DFT results

- Tb on β-Ga2O3(-201): DFT-r2SCAN energy per unit interface area -7.71 J/m^2
- scandium dodecaboride contact on InGaP2 (110): DFT-r2SCAN energy per unit interface area 1.10 J/m^2
- PdGa on Ga2AsP(110): DFT-r2SCAN energy per unit interface area 1.19 J/m^2
- Sc3CoC4 contact on indium arsenide (001): DFT-r2SCAN energy per unit interface area -0.38 J/m^2
- titanium contact on germanium (110): DFT-r2SCAN energy per unit interface area -1.49 J/m^2
- Hf2Au contact on InAlAs2 (001): DFT-r2SCAN energy per unit interface area 0.29 J/m^2
- Be5Au contact on c-BN (001): DFT-r2SCAN energy per unit interface area 1.72 J/m^2
- VPt2 contact on β-Ga2O3 (001): DFT-r2SCAN energy per unit interface area 1.57 J/m^2
- VIr contact on gallium nitride (000-1): DFT-r2SCAN energy per unit interface area 0.79 J/m^2
- rhodium germanide contact on indium phosphide (001): DFT-r2SCAN energy per unit interface area 0.76 J/m^2
- Hf2Ga3 on ZnO(0001): DFT-r2SCAN energy per unit interface area -3.25 J/m^2
- Ti2Pd3 on diamond(111): DFT-r2SCAN energy per unit interface area 2.84 J/m^2
- nickel contact on diamond (110): DFT-r2SCAN energy per unit interface area 3.68 J/m^2
- La2Sb on CdTe(001): DFT-r2SCAN energy per unit interface area -1.47 J/m^2
- PdSi on Si(111), with segregated Se: DFT-r2SCAN energy per unit interface area 0.61 J/m^2
- Re on O-terminated diamond(111): DFT-r2SCAN energy per unit interface area -2.36 J/m^2
- titanium monoselenide contact on 6H-SiC (0001): DFT-r2SCAN energy per unit interface area 1.84 J/m^2
- europium contact on indium phosphide (110): DFT-r2SCAN energy per unit interface area -3.00 J/m^2
- niobium-germanium contact on silicon (110): DFT-r2SCAN energy per unit interface area 0.37 J/m^2
- V3B2 contact on aluminum nitride (000-1): DFT-r2SCAN energy per unit interface area 2.98 J/m^2
- pentavanadium trisilicide contact on indium phosphide (110): DFT-r2SCAN energy per unit interface area 1.19 J/m^2
- VGe2 on Si(001): DFT-r2SCAN energy per unit interface area 1.09 J/m^2
- platinum monogermanide contact on zinc telluride (110): DFT-r2SCAN energy per unit interface area 0.95 J/m^2
- NiSi2 on Si(110), with segregated Al: DFT-r2SCAN energy per unit interface area 0.61 J/m^2
- Zr2Rh contact on diamond (001): DFT-r2SCAN energy per unit interface area 3.11 J/m^2
- ScNi2 contact on germanium (110): DFT-r2SCAN energy per unit interface area 0.04 J/m^2
- YNi3 contact on beryllium telluride (001): DFT-r2SCAN energy per unit interface area -0.03 J/m^2
- TiZn3 contact on gallium nitride (0001): DFT-r2SCAN energy per unit interface area 0.43 J/m^2
- beryllium contact on germanium (111): DFT-r2SCAN energy per unit interface area 1.32 J/m^2
- V3B2 on CdSe(000-1): DFT-r2SCAN energy per unit interface area 1.45 J/m^2
- LaCu2 on β-Ga2O3(-201): DFT-r2SCAN energy per unit interface area -3.72 J/m^2
- Sn4As3 on 6H-SiC(0001): DFT-r2SCAN energy per unit interface area 1.51 J/m^2